Simulation summary

Crystal	Space group	Method	Result
monoclinic LiLaS₂	P2₁/c	r2SCAN	mean Bader charge (Li) 0.88 e; mean Bader charge (La) 1.94 e; mean Bader charge (S) -1.41 e
rhombohedral LiCa₂NpO₆	R3	r2SCAN	mean Bader charge (Li) 0.92 e; mean Bader charge (Ca) 1.61 e; mean Bader charge (Np) 2.85 e; mean Bader charge (O) -1.16 e
monoclinic Y₂TiTe₄	C2/m	r²SCAN+rVV10	mean Bader charge (Y) 1.81 e; mean Bader charge (Ti) 1.28 e; mean Bader charge (Te) -1.22 e
Sc5Sn3As	P63/mcm	r2SCAN	mean Bader charge (Sc) 1.45 e; mean Bader charge (Sn) -1.89 e; mean Bader charge (As) -1.59 e
KAgTeCl6	P312	r²SCAN+rVV10	mean Bader charge (K) 0.87 e; mean Bader charge (Ag) 0.64 e; mean Bader charge (Te) 1.85 e; mean Bader charge (Cl) -0.56 e
Ba2MoO5	P1	r2SCAN	mean Bader charge (Ba) 1.58 e; mean Bader charge (Mo) 2.69 e; mean Bader charge (O) -1.17 e
monoclinic Pb₂GeCl₆	P2₁/c	r²SCAN+rVV10	mean Bader charge (Pb) 1.36 e; mean Bader charge (Ge) 1.16 e; mean Bader charge (Cl) -0.65 e
O3-NaScO₂	R3̄m	r2SCAN	mean Bader charge (Na) 0.86 e; mean Bader charge (Sc) 2.05 e; mean Bader charge (O) -1.45 e
monoclinic Cs₃NaTh₂Se₆	C2/m	r²SCAN+rVV10	mean Bader charge (Cs) 0.78 e; mean Bader charge (Na) 0.87 e; mean Bader charge (Th) 2.26 e; mean Bader charge (Se) -1.29 e
triclinic C₈H₈O₂Se	P1̄	r²SCAN+rVV10	mean Bader charge (C) 0.14 e; mean Bader charge (H) 0.04 e; mean Bader charge (O) -1.12 e; mean Bader charge (Se) 0.81 e
La2RhTl8	P4/mmm	r2SCAN	mean Bader charge (La) 1.38 e; mean Bader charge (Rh) -0.51 e; mean Bader charge (Tl) -0.28 e
monoclinic Ni₃Sb₅Te	P2/m	r2SCAN	mean Bader charge (Ni) -0.22 e; mean Bader charge (Sb) 0.17 e; mean Bader charge (Te) -0.16 e
β-quartz SiO₂	-	r2SCAN	mean Bader charge (Si) 3.37 e; mean Bader charge (O) -1.69 e
Hf3Zr2NbN6	C2/m	r2SCAN	mean Bader charge (Hf) 2.15 e; mean Bader charge (Zr) 1.95 e; mean Bader charge (Nb) 1.44 e; mean Bader charge (N) -1.97 e
orthorhombic PbHfS₃	Pnma	r2SCAN	mean Bader charge (Pb) 1.09 e; mean Bader charge (Hf) 2.26 e; mean Bader charge (S) -1.12 e
BaZr2Se4	Cmcm	r²SCAN+rVV10	mean Bader charge (Ba) 1.42 e; mean Bader charge (Zr) 1.81 e; mean Bader charge (Se) -1.26 e